According to RPBE on rescaled r2SCAN geometries, C bound to a monovacancy in cubic metallic silver (Ag) [#225] (C next to 6 Ag, including the vacancy's formation, C taken from diamond) (remark: not checked against measurements; a site further from the vacancy may bind it more) has an E_sol (no ZPE) of 4.54 eV.

At the r2SCAN+rVV10 level, the removal of one surface atom as H2O(g) on α-quartz SiO2(0001) slab with 9.7 F per nm² and 2.8 adsorbed HF per nm² (1.44 nm² cell) (remark: not checked against measurements; a rebuilt layer, which a real surface needn't reach; an upper bound) shows a removal energy of the most easily removed site found, with surface species providing any ligands of 0.73 eV.

According to BEEF-vdW on rev-vdW-DF2 geometries, an ordered monolayer of the sulfonic acid C6H6O3S (R-SO3H → RSO3* + ½ H2, R = phenyl) on pristine Ta(110) (5.21 molecules per nm², 2 per cell) (remark: not checked against measurements) has a work function of the surface without the monolayer of 5.01 eV.

According to DFT (r2SCAN), vacancy-assisted Mo migration in trigonal divanadium nitride (V2N) [#162] (on V's site, paired with a vacancy of V) (remark: not checked against measurements) has a vacancy–solute binding energy, positive for attraction of 0.24 eV.

At the r2SCAN on r2SCAN+rVV10 geometries level, one HF molecule in Si52N56H16 model of Si-rich a-SiN:H with 13% hydrogen content (at one cell's lowest site, centred 1.1 Å from the nearest atom of the undisturbed glass, closest contact H to N 1.57 Å) (remark: not checked against measurements; the glass is a bond-switching model; for the intact gas, which may also react with the glass) shows a solution energy (relative to the free gas, negative if bound) of -0.49 eV.

At the HSE06 ΔSCF on r2SCAN+rVV10 geometries level, an O atom (bonded to 2 Si of the surface; O-surface Si 1.63 to 1.71 Å) of reacted RuO4 (split into ORu (on Si) and 3 × O (on Si)) on Si(100)-(2×1), with one NH2 and one H on each dimer, and every NH2 on the same side of the row (coverage 0.85 per nm²) (remark: its lab check passed, but had no case like this; other products may be lower) shows an EB(O 1s) (adsorbate-free surface E_vac = 0, calibrated to one experimental line) of 534.92 eV.

According to DD-PBE0 on HSE06 geometries, the vacancy-Na pair (V_Mg–Na_Mg) in magnesium monoxide (MgO) (charge +1, spin 2, about C2v symmetry, nucleus: O with 5 Mg at 2.06 to 2.09 Å, 3.04 Å from the atom with the most spin, mean of 2 alike) has an a_iso(¹⁷O) of -5.67 MHz, a ¹⁷O anisotropic HFCC A_aniso (A∥ = A_iso + 2A_aniso) of -4.36 MHz, an e²qQ/h for ¹⁷O of -1.28 MHz and a spin density integrated over the atom's Voronoi cell of 0.139 electrons.

According to LC-ωPBE-D3(BJ)/SMD//B3LYP-D4, Al–O bond cleavage in Al(OH)F(H2O)-OAl(OH)2(H2O) (a cluster model of Al2O3) by HCl in aqueous solution (3 further explicit waters, etchant at 1 mol/L, its parts already together, a path on which the metal first binds the new group) (remark: this method missed its lab check; the change with temperature is unreliable; the metal has fewer neighbors than in many solids, so may react far more easily than its film; the metal may hold too few waters; ωB97M-V's barriers on metals are below measured ones; forms with a further bridge, which can be much lower, were left out) has a log10 of the reaction rate per bond in 1/s from the Eyring equation at 80 °C with the preassociated etchant complex at 1 M of 3.7.

At the optB88-vdW//rev-vdW-DF2 level, the transfer of one iodine atom from CH3CH2I* to the surface, leaving C2H5*, on Mo(110) initially covered with 2.3 EtCp groups/nm² (1.75 nm² cell) (remark: the same calculation in rev-vdW-DF2 missed its lab check on clean surfaces' barriers; the barrier may be too high, as the path starts above the reactants' lowest state; the barrier may be too low, as DFT didn't follow the whole path; any barrier to entering the layer is left out) shows a transition-state level on the energy profile, with the gas-phase reactant as zero of -0.47 eV.

At the DFT (r2SCAN) level, Cl-decorated (21-31) twin boundary in hcp Ru (substituting for Ru 0.9 Å from the boundary plane, one solute atom per 0.93 nm²) (remark: this method missed its lab check) shows a segregation energy from substitutional solution in bulk ruthenium (negative when the solute is bound) of -1.96 eV.

At the r2SCAN+rVV10 level, an N atom (in C8H18N2W; bonded to C and W, and to Ga of the surface) of the adsorbed product of the step O-H* + O-W(NtBu)2(NMe2)* → (O)2W(NtBu)2* + HNMe2 (earlier: W(NtBu)2(NMe2)2 binds at O-H and loses NMe2 as HNMe2) on amorphous InGaZnO4 with 6.9 OH per nm² (coverage 0.86 per nm²) (remark: one small patch, and a learned potential made the glass; the surface is metastable, as it has a lower form; the product may have lower forms) shows a bond length d(N-C) of 1.49 Å, a bond length d(N-W) of 1.94 Å, a length of the N-Ga bond to the substrate of 1.90 Å and a height along the surface normal, measured from the adsorbate-free slab's topmost heavy atom of 0.4 Å.

According to hybrid DFT (HSE06), a native Si interstitial (Si_i) in 3C-carborundum (3C polytype, charge +3, spin 1/2, about C3v symmetry, nucleus: C with 4 Si at 1.87 to 1.89 Å, 5.65 Å from the atom with the most spin, mean of 4 alike) (remark: the cell is far too small for this state) has a smallest-magnitude principal component of the carbon-13 HFC tensor of 17.5 MHz, a middle principal component of the carbon-13 HFC tensor (ordered by magnitude) of 17.5 MHz, a principal ¹³C hyperfine coupling constant of largest magnitude of 17.6 MHz and a core-polarization contribution to the ¹³C isotropic hyperfine coupling constant of 0.55 MHz.

According to rev-vdW-DF2, the band of the C-H stretch of CH3 bonded to N (the highest in wavenumber of 3 such; 3 modes per cell) at the reacting site after the step Hf(NMe2)4 → Hf(NMe2)3* + NMe2* on p(2×2) asymmetric-dimer phase of bare Ge(100) (1.3 nm² cell) (remark: the product may have lower forms) has a mean bond length ⟨r⟩ of the stretching bonds of 1.110 Å.

According to HSE06-D3(BJ)//r2SCAN+rVV10, the etch step H(g) → H (on its neighbour Si), with the surface's Ge-Si parted (the first reaction of H• near the Ge-Si dimer bond of (*Si)2(*SiCl)GeCl) on (100)-(2×1) Si0.5Ge0.5 with one Cl on each dimer atom (near the site: one Si atom starts bonded to Cl at 2.04, Ge at 2.38, Ge at 2.39, Ge at 2.46 Å, 1.22 nm² cell) (remark: not checked against measurements; its electronic state is in doubt; one random arrangement of the alloy) has a ΔE from the separated reactants to the product of -1.03 eV.

According to r2SCAN on HSE06 geometries, the vacancy-O pair (V_B–O_N) in h-boron nitride [#194] (at the measured lattice, charge -1, spin 1/2, about C2v symmetry, nucleus: B with 3 N at 1.44 to 1.46 Å, 3.8 Å from the atom with the most spin, mean of 2 alike) has a ¹¹B nuclear quadrupole coupling eQV_zz/h of 3.70 MHz and a spin density integrated over the atom's Voronoi cell of 0.004 electrons.

At the r2SCAN+rVV10 level, the etch step CF4(g) → CF3 (on 1 O) + F (on 1 W) (CF4 breaking its C-F bond) on clean monoclinic WO3(001) surface (1.08 nm² cell) (remark: not checked against measurements) shows an energy of adsorption before the reaction step (negative if bound) of -0.41 eV and a ΔE from the separated reactants to the product of -0.64 eV.

According to HSE06-D3(BJ)//r2SCAN+rVV10, the reaction Hf* + 4 F* + CH3OH(g) → Hf vacancy + HfF3(OCH3)(g) + HF(g) at a top Hf atom (originally bonded to 6 F; already out on the surface, 6.3 Å from its lattice site) on fluorinated monoclinic HfO2(-111), with 18.3 F per nm² (in a rebuilt form of the surface, 1.31 nm² cell) (remark: r2SCAN+rVV10 missed its lab check on which materials etch; the surface has many rebuilt forms, and lower ones may exist; the surface is metastable, as it has a lower form) has an overall ΔE per removed atom of 2.78 eV.

At the binary-encounter-Bethe (BEB) theory on G0W0 levels//ωB97X-D3(BJ) level, gaseous SiEtF2 (name: ethyldifluorosilicon) (remark: this method missed its lab check) shows a maximum total electron ionization cross section σ_max of 10.7 Å².

At the hybrid DFT (HSE06) level, an O vacancy defect near the Si(110)–nitrided SiO2 interface (0.6 Å into the amorphous SiO2 from interface 1, at a site bonded to 2 Si, Fermi level at the VBM of Si, against O2 molecules) (remark: one site in one model; not checked against measurements) shows a formation energy of the defect with charge q = 0 of 4.23 eV.

At the r2SCAN ΔSCF on r2SCAN+rVV10 geometries level, a surface O atom (bonded to 2 Zr, and to Zr of the adsorbate; 0.6 Å below the adsorbate-free surface's top heavy atom; one of 2 alike) beside the adsorbed product of the step O-H* + Zr(NEtMe)4 → O-Zr(NEtMe)3* + HNEtMe on monoclinic ZrO2(001) hydroxylated to 7.5 bridged OH groups/nm² (coverage 0.93 per nm²) (remark: its lab check passed, but had no case like this; the product may have lower forms) shows an EB(O 1s) (adsorbate-free surface E_vac = 0, calibrated to one experimental line) of 534.65 eV, a ΔBE(O 1s) vs. the substrate peak of -0.37 eV, an O 1s BE shift from the substrate line (initial-state part only) of -0.39 eV and a final-state relaxation term in BE(O 1s) − BE(substrate O 1s) of 0.02 eV.

At the hybrid DFT (HSE06) level, C on O's site next to Y on Hf's site in monoclinic HfO2 [P21/c] (charge 0, spin 1/2, on the O site with 3 Hf at a mean 2.08 Å, about C1 symmetry, nucleus: Y with 6 O at 2.16 to 2.35 Å and 1 C at 2.83 Å, part of the defect, 2.83 Å from the atom with the most spin) shows a spin density integrated over the atom's Voronoi cell of 0.002 electrons, an integrated p spin density inside the atomic PAW sphere of -0.001 electrons, an integrated d spin density inside the atomic PAW sphere of 0.001 electrons and an atomic f spin population ρf (PAW sphere) of 0.001 electrons.

According to DD-r2SCAN, the vacancy-Mg pair (V_Ga–Mg_Ga) in gallium mononitride (GaN) (net spin 2 μB at charge -2 and 1 μB at charge -3) (remark: the pair isn't bound at some charges; such values missed their lab check) has a 0 K emission peak width (FWHM) for capture of a VBM hole by the -3 charge state of 0.39 eV.

According to DFT (r2SCAN), an O atom (bonded to 2 In and 1 Zn; to 3 In and 1 Zn without the defect; 2.72 Å from the defect) at interstitial H (charge -1; as H on metal; nearest metals In at 1.9 Å, In at 2.0 Å, Zn at 2.5 Å, In at 3.0 Å and In at 3.6 Å) in amorphous In-Ga-Zn oxide (In:Ga:Zn = 10:1:1) (remark: not checked against measurements; a learned potential made the glass; usually not the lowest form at this charge; without the cell's charged background, about 0.2 eV higher per unit of positive charge; with the core hole its sign may differ) has a ΔEB(O 1s, initial state) with respect to the pristine-film O average of -0.49 eV and an initial-state chemical shift of the O 1s XPS binding energy from the same atom's defect-free value of -0.62 eV.

At the r2SCAN-D4/SMD//B3LYP-D4 with no outer waters level, the aqueous conversion of [Pd(C3H3O4)(H2O)3]⁺ (square planar, singlet, ligand bound by 1 carboxyl O, protonated at carboxyl O) to [Pd(C3H3O4)(H2O)2]⁺ (square planar, singlet, ligand bound by 2 carboxyl O, protonated at carboxyl O) (balanced by liquid water; ligand, in any protonation state: malonate) (remark: not checked against measurements) shows a ΔG°(25 °C) of 8.4 kJ/mol.